DFT results

transition-state theory on optB88-vdW//r2SCAN+rVV10 gives tetrakis(dimethylamido)molybdenum adsorbed on a full inhibitor layer of butanethiol (bound by BuSH → C4H9S* + ½ H2; 6.1 per nm²), less one molecule per cell, on bare W(110) (1.48 nm² cell, gas at 10 Pa) (remark: not checked against measurements; the reference layer relaxed to a lower form; with estimated vibrations) a log10 of the equilibrium fractional coverage by the intact molecule at 250 °C, ignoring reactions of -8.0.

optB88-vdW//r2SCAN+rVV10 predicts that the reaction O-H* + Hf(NMe2)4 → O-Hf(NMe2)3* + HNMe2 (Hf(NMe2)4 = tetrakis(dimethylamido)hafnium) at a full inhibitor layer of butyl(dimethylamino)dimethylsilane (bound by SiMe2(nBu)(NMe2) + H* → SiC6H15* + C2H7N; 2.5 per nm²) on a-HfO2 slab with 6.7 surface OH per nm² (supercell area of 1.19 nm²) (remark: not checked against measurements; a surface atom is drawn up, over an unknown barrier; an unconfirmed saddle; one patch of a glass that a learned potential made) has an energy of the transition state with respect to the separated reactants of 1.73 eV, a surface reaction barrier starting from the adsorbed state of 2.81 eV and a ΔETS, inhibited minus uninhibited surface, each at its best site of 3.75 eV.

transition-state theory on optB88-vdW//r2SCAN+rVV10 gives Mo(CO)6 adsorbed on bare TiN(100) (1.16 nm² cell) (remark: not checked against measurements) an Arrhenius activation energy for molecular desorption (250 °C) of 1.29 eV, a log10 of the rate constant for non-dissociative desorption in s⁻¹ at 150 °C of 4.2, a log10 of the rate constant for non-dissociative desorption in s⁻¹ at 250 °C of 7.2, a log10 of the rate constant for non-dissociative desorption in s⁻¹ at 350 °C of 9.1 and a log10 of the rate constant for non-dissociative desorption in s⁻¹ at 450 °C of 10.5.

r2SCAN+rVV10 predicts that tricarbonyl(trimethylenemethane)ruthenium adsorbed on a full inhibitor layer of phenol (bound by phenol + OH* → C6H5O* + H2O; 4.1 per nm²) on a-SiO2 slab with 4.1 surface OH per nm² (supercell area of 1.45 nm²) (remark: not checked against measurements; one patch of a glass that a learned potential made; the slab has a lower form) has an energy change on adsorption of the intact molecule (negative if bound) of -0.55 eV.

transition-state theory on optB88-vdW//r2SCAN+rVV10 predicts that the reaction [C8H17S]* + Ru(tmm)(CO)3 → [C8H17S]Ru(tmm)(CO)2* + CO (Ru(tmm)(CO)3 = tricarbonyl(trimethylenemethane)ruthenium) at a full inhibitor layer of 1-octanethiol (bound by OctSH → C8H17S* + ½ H2; 6.1 per nm²), less one molecule per cell, on clean Cu(111) (surface cell area 1.48 nm², p = 10 Pa) (remark: not checked against measurements; a structure isn't fully relaxed; from a constrained structure, not a true saddle; other bonds change too; with estimated vibrations) has a log10 of the first-order rate constant for reaction of the adsorbed species, in s⁻¹, at 250 °C of -19.8 and a log10 γ (γ = reaction probability per collision) at 250 °C of -30.8.

transition-state theory on rev-vdW-DF2//r2SCAN+rVV10 (no better than guessing on published processes) gives the initial uptake of bis(N,N'-diisopropylacetamidinato)cobalt with no inhibitor on bare copper(111) versus amorphous SiO2, OH coverage 4.1 nm⁻² (precursor supplied at 10 Pa) (remark: this method missed its lab check on sticking probabilities; first steps on ideal surfaces, not a film's selectivity; one patch of a glass that a learned potential made; the slab has a lower form; this approach missed its lab check on selectivity; uptake on Cu(111) may be too high; uptake on SiO2 is rough) a log10 of the relative uptake rate on Cu(111) versus SiO2 at 150 °C of 3.3, a log10 of the relative uptake rate on Cu(111) versus SiO2 at 250 °C of 3.2 and a log10 of the relative uptake rate on Cu(111) versus SiO2 at 350 °C of 3.0.

transition-state theory on r2SCAN+rVV10 predicts that the reaction O-H* + Ta(NMe2)5 → O-Ta(NMe2)4* + HNMe2 (Ta(NMe2)5 = pentakis(dimethylamido)tantalum) on Ru(0001) surface covered by disordered RuO2 with 3.8 OH/nm² (Ru native-oxide model) (surface cell area 1.57 nm², p = 10 Pa) (remark: this method missed its lab check on sticking probabilities; a structure isn't fully relaxed; its electronic state is in doubt; one patch of a glass that a learned potential made) has a log10 of the net turnover frequency in s⁻¹ at 150 °C, neglecting competing reactions of 4.1, a log10 of the net turnover frequency in s⁻¹ at 250 °C, neglecting competing reactions of 4.1, a log10 of the net turnover frequency in s⁻¹ at 350 °C, neglecting competing reactions of 4.0 and a log10 of the net turnover frequency in s⁻¹ at 450 °C, neglecting competing reactions of 4.0.

transition-state theory on optB88-vdW//r2SCAN+rVV10 (no better than guessing on published processes) gives the initial uptake of tricarbonyl(1,3-cyclohexadiene)ruthenium with no inhibitor on disordered RuO2 layer on Ru(0001), with 3.8 OH per nm² (a model of ruthenium's native oxide) versus amorphous SiO2 with 4.1 OH per nm² (precursor at 10 Pa) (remark: r2SCAN+rVV10 missed its lab check on sticking probabilities; first steps on ideal surfaces, not a film's selectivity; one patch of a glass that a learned potential made; the limits are for a further step that takes 1 s or no time; the slab has a lower form; this approach missed its lab check on selectivity; uptake on SiO2 may be too low) a lower-bound estimate of the decadic logarithm of the uptake-rate ratio of oxidised Ru to SiO2 at 150 °C of -2.4, a lower-bound estimate of the decadic logarithm of the uptake-rate ratio of oxidised Ru to SiO2 at 250 °C of -2.8, a lower-bound estimate of the decadic logarithm of the uptake-rate ratio of oxidised Ru to SiO2 at 350 °C of -2.4, an upper bound of the log10 uptake-rate ratio of oxidised Ru to SiO2 at 150 °C of 10.0, an upper bound of the log10 uptake-rate ratio of oxidised Ru to SiO2 at 250 °C of 10.6 and an upper bound of the log10 uptake-rate ratio of oxidised Ru to SiO2 at 350 °C of 8.9.

transition-state theory on r2SCAN+rVV10 predicts that the reaction C4H7O* → C3H7* + CO* at a full inhibitor layer of butanoic acid (bound by nPrCOOH → C4H7O* + O* + ½ H2; 3.9 per nm²) on clean Mo(110) (supercell area of 1.54 nm²) (remark: this method missed its lab check on layers' densities and losses; faster ways of decomposing weren't searched; the product can fall back, so it assumes a further step that takes 1 s; the products may lie far above their lowest places; with estimated vibrations) has a log10 of the net turnover frequency in s⁻¹ at 150 °C, neglecting competing reactions of -15.3, a log10 of the net turnover frequency in s⁻¹ at 250 °C, neglecting competing reactions of -12.4 and a log10 of the net turnover frequency in s⁻¹ at 350 °C, neglecting competing reactions of -10.5.

HSE06-D3(BJ)//r2SCAN+rVV10 predicts that the reaction Ru(tmm)(CO)3 → Ru(tmm)(CO)2* + CO (Ru(tmm)(CO)3 = tricarbonyl(trimethylenemethane)ruthenium) at a full inhibitor layer of aniline (bound by aniline → C6H6N* + H*; 2.7 per nm²), less one molecule per cell, on bare amorphous Al2O3 surface (supercell area of 1.11 nm²) (remark: not checked against measurements; one patch of a glass that a learned potential made) has an energy change of reaction from isolated reactants to adsorbed products of 0.84 eV and a ΔE_rxn (separated reactants → separated products) of 0.57 eV.

transition-state theory on optB88-vdW//r2SCAN+rVV10 predicts that the reaction [C4H9S]* + SiH(NMe2)3 → NMe2* + [C4H9S]SiH(NMe2)2 (SiH(NMe2)3 = tris(dimethylamino)silane) at a full inhibitor layer of butanethiol (bound by BuSH → C4H9S* + ½ H2; 5.7 per nm²) on clean Ru(0001) (surface cell area 1.57 nm², p = 10 Pa) (remark: not checked against measurements; from a constrained structure, not a true saddle; the final products' energy is unknown; with estimated vibrations) has a log10 of the net turnover frequency in s⁻¹ at 150 °C, neglecting competing reactions of -74.3, a log10 of the net turnover frequency in s⁻¹ at 250 °C, neglecting competing reactions of -60.9 and a log10 of the net turnover frequency in s⁻¹ at 350 °C, neglecting competing reactions of -51.7.

r2SCAN+rVV10 predicts that the reaction Ru(acac)2(CO)2 → RuC12H14O6* (in which the surface's O-H bond parts; Ru(acac)2(CO)2 = bis(acetylacetonato)dicarbonylruthenium) on model of the native oxide film on cobalt, wurtzite CoO(0001) with bridging OH at a surface density of 5.7 nm⁻² (supercell area of 1.40 nm²) has a length of the C-O bond created by the reaction, measured in the product of 1.28 Å.

ωB97M-V//r2SCAN+rVV10 predicts that the reaction Ru(EtCp)* + H2 → RuH* + EtCpH on β-Si3N4(0001) with 6.0 OH and 6.0 NH per nm², carrying the product of O-H* + Ru(EtCp)(dmpd) → O-Ru(EtCp)* + Hdmpd (supercell area of 1.50 nm²) (remark: not checked against measurements; the reference surface relaxed to a lower form; the slab has a lower form) has an energy change of reaction from isolated reactants to adsorbed products of 0.31 eV.

transition-state theory on rev-vdW-DF2//r2SCAN+rVV10 predicts that the reaction [C2H5O]* + MoO2Cl2 → Cl* + [C2H5O]MoO2Cl at a full inhibitor layer of ethanol (bound by EtOH + OH* → C2H5O* + H2O; 3.4 per nm²), less one molecule per cell, on amorphous MoO3 with 4.1 OH per nm² (a model of molybdenum's native oxide) (1.46 nm² cell, gas at 10 Pa) (remark: not checked against measurements; from a constrained structure, not a true saddle; in the adsorbed product the ligand only bridges to the surface; one patch of a glass that a learned potential made; the constraint may raise the top; the products lie above the transition state; with estimated vibrations) has a log10 kr (reverse reaction, kr in s⁻¹) at 400 °C of 10.6.